DFT results

| formula | symmetry | theory | result |
|---|---|---|---|
| Y2HfInN | P4/mmm | rev-vdW-DF2 | formation energy -1.00 eV/atom |
| InYS₂ | R3̄m | DFT (LDA) | theoretical band gap 0.67 eV |